We ran TPSS on a zinc substitutional on copper (Zn_{Cu}) in 3R-AlCuO2 (1 in every 7 substituted) (remark: doubtful: it includes the strain energy of another functional's geometry) and found that its substitution energy is 0.53 eV. When As substituting for Se (next to 3 Cd and 3 Sn) in SnCd2Se2Te (P3m1) (1 in 8) is calculated with PBE (remark: doubtful: it includes the strain energy of another functional's geometry), the substitution energy is 1.00 eV. When As substituting for Ge (site 2 of 3) in Ge3Si7 (R3m) (1 in 9) is calculated with PBE, the substitution energy is 0.53 eV. We ran PBE on C substituting for O (site 1 of 3) in BaAl5O9 (P63/mmc) (1 in 18) and found that its substitution energy is 7.78 eV. When an antimony substitutional on sulfur (Sb_{S}) in galena (PbS) (Fm-3m, No. 225) (1 in every 16 substituted) is calculated with PET-OMat-S (machine-learned potential), the substitution energy is 1.99 eV. When Ga substituting for Pb (site 1 of 3) in Pb5SSe4 (C2/m) (1 in 15) is calculated with r2SCAN, the substitution energy is 1.25 eV. When Ge substituting for Sb (next to 4 Al) in GaAl5P4Sb2 (P1) (1 in 4) is calculated with PBEsol (remark: doubtful), the substitution energy is 0.28 eV. We ran optB88-vdW on In substituting for Mo (next to 6 Se) in NbMoSSe3 (P3m1) (1 in 6) (remark: doubtful: it includes the strain energy of another functional's geometry) and found that its substitution energy is 3.56 eV. When an indium substitutional on germanium (In_{Ge}) in AlTi4GeC2 (P-6m2, No. 187) (1 in every 4 substituted) is calculated with PET-OMAD-S (machine-learned potential), the substitution energy is 0.87 eV. When a tin substitutional on aluminum (Sn_{Al}) (site 2 of 4) in ZrHfAl4C5 (Cm, No. 8) (1 in every 12 substituted) is calculated with PET-OMat-S (machine-learned potential), the substitution energy is 2.12 eV. We ran MACE-MPA-0 (machine-learned potential) on Al substituting for Sn in SnSiGe2 (R3m) (under +3% of biaxial strain in the (0001) plane ({111} on the underlying cubic axes), 1 in 7) and found that its substitution energy is 0.09 eV. We ran PBE on a boron substitutional on carbon (B_{C}) in NbC (I4/mmm, No. 139) (+1.6% biaxial strain in the (001) plane, 1/16 doping) and found that its substitution energy is 0.07 eV. When a copper substitutional on nickel (Cu_{Ni}) in Co2NiSiGe (P-6m2, No. 187) (ε_biaxial = +1.5%, strain plane (0001) in the ordered-cell basis, doping level 1/6) is calculated with PBE, the substitution energy is 0.84 eV. When an oxygen substitutional on nitrogen (O_{N}) (next to 1 In and 5 Sc) in ordered Sc0.75In0.25N (P4/mmm, No. 123) (1 in every 16 substituted) is calculated with r2SCAN, the substitution energy is -2.70 eV. When a cadmium substitutional on scandium (Cd_{Sc}) in Pd6TaSc (P4/mmm, No. 123) (1 in every 4 substituted) is calculated with PET-OMAD-S (machine-learned potential), the substitution energy is 1.62 eV. We ran PBE on P substituting for Se (site 4 of 4) in HfZrSe4 (P-3m1) (1 in 24) (remark: doubtful: it includes the strain energy of another functional's geometry) and found that its substitution energy is 1.93 eV. When an arsenic substitutional on sulfur (As_{S}) in ordered PbS0.5Se0.5 (R-3m, No. 166) (1 in every 7 substituted) is calculated with PBEsol (remark: doubtful), the substitution energy is 1.69 eV. We ran optB88-vdW on an indium substitutional on hafnium (In_{Hf}) in HfWSTe3 (P3m1, No. 156) (1 in every 4 substituted) and found that its substitution energy is 3.02 eV. We ran LDA on a bromine substitutional on iodine (Br_{I}) in β-AgI (1 in every 18 substituted) (remark: doubtful: it includes the strain energy of another functional's geometry) and found that its substitution energy is -0.06 eV. We ran PBE on a tin substitutional on silicon (Sn_{Si}) (site 4 of 4) in GeSi2N4 (Pm, No. 6) (1 in every 8 substituted) (remark: doubtful) and found that its substitution energy is 3.87 eV. We ran PBEsol on a nitrogen substitutional on sulfur (N_{S}) in Be3CdSSe3 (R3m, No. 160) (1 in every 4 substituted) and found that its substitution energy is 1.90 eV. When an antimony substitutional on tin (Sb_{Sn}) in SnZrBa2O6 (Fm-3m, No. 225) (1 in every 4 substituted) is calculated with PBE (remark: doubtful), the substitution energy is 1.69 eV. When a phosphorus substitutional on silicon (P_{Si}) (site 3 of 3) in ordered Ge0.25Si0.75 (Pmma, No. 51) (1 in every 24 substituted) is calculated with PET-OMat-S (machine-learned potential), the substitution energy is 0.11 eV. We ran r²SCAN+rVV10 on an iodine substitutional on selenium (I_{Se}) in Pb3S2Se (I4/mmm, No. 139) (1 in every 5 substituted) and found that its substitution energy is 0.81 eV. We ran MACE-MPA-0 (machine-learned potential) on an aluminum substitutional on nickel (Al_{Ni}) (site 2 of 3) in Ni3Co4VSi4 (Pm, No. 6) (1 in every 6 substituted) and found that its substitution energy is 0.55 eV. We ran PBE on a gold substitutional on magnesium (Au_{Mg}) in ordered Mg0.5Zn0.5O (P-4m2, No. 115) (+2% biaxial strain in the (001) plane, 1/8 doping) and found that its substitution energy is 6.81 eV. We ran MACE-MPA-0 (machine-learned potential) on an aluminum substitutional on carbon (Al_{C}) (site 1 of 2) in CSi3 (P3m1, No. 156) (1 in every 8 substituted) and found that its substitution energy is 1.65 eV. We ran revPBE+D3(BJ) on a gallium substitutional on tin (Ga_{Sn}) in ordered Sn0.75Si0.25C (P-43m, No. 215) (1 in every 12 substituted) (remark: doubtful: it includes the strain energy of another functional's geometry) and found that its substitution energy is 0.05 eV. When Bi substituting for Mo in TaMoSe4 (P-6m2) (1 in 4) is calculated with optB88-vdW (remark: doubtful: it includes the strain energy of another functional's geometry), the substitution energy is 4.16 eV. When a germanium substitutional on aluminum (Ge_{Al}) (site 1 of 2) in Al4C3 (C2/m, No. 12) (+1.2% biaxial strain in the (11-20) plane, 1/16 doping) is calculated with AM05 (remark: doubtful: it includes the strain energy of another functional's geometry), the substitution energy is 2.07 eV. We ran PBEsol on a phosphorus substitutional on selenium (P_{Se}) (6-fold site) in Bi2Ba2O2Se3 (C2/m, No. 12) (1 in every 9 substituted) and found that its substitution energy is 2.31 eV. We ran PET-OMat-S (machine-learned potential) on a boron substitutional on silicon (B_{Si}) in Si4Ge3C (P-43m, No. 215) (1 in every 16 substituted) and found that its substitution energy is 0.69 eV.